Substitutional Hf on the Ga site in gallium phosphide (charge -1, spin 1, about C3v symmetry, nucleus: P with 3 Ga at 2.34 Å and 1 Hf at 2.48 Å, 2.48 Å from the atom with the most spin, mean of 3 alike) was studied in HSE06 (remark: the isotropic part lacks core polarization), where its isotropic ³¹P hyperfine coupling a equals -49.1 MHz and its axial ³¹P hyperfine coupling b (A∥ = a + 2b) equals -0.67 MHz. Within PBEsol on HSE06 geometries, In on P's site in zinc-blende InP in F-43m (charge +3, spin 1/2, about Cs symmetry, nucleus: P with 4 In at 2.56 to 2.60 Å, 3.31 Å from the atom with the most spin, mean of 2 alike) (remark: this charge is never the stable one; the isotropic part lacks core polarization; in a test radical the isotropic part was over 25% off the all-electron value) is found to have an isotropic ³¹P hyperfine coupling a of 110 MHz and an axial ³¹P hyperfine coupling b (A∥ = a + 2b) of 22.6 MHz.